Interstitial Au in 4H-silicon carbide was studied in r2SCAN with HSE06 band edges (remark: a lower state may be missing; spin-orbit coupling matters here, and is left out; less sure for a partly filled d or f shell; the host's gap may be too narrow; the guest may have taken a host atom's site), where its trap level E_t − E_v (+2/+1) equals 0.74 eV and its trap depth E_c − E_t (+2/+1) equals 2.40 eV.